WC run on hexagonal close-packed elemental magnesium, pressure: 1 GPa finished: average v_F = 10.31 10⁵ m/s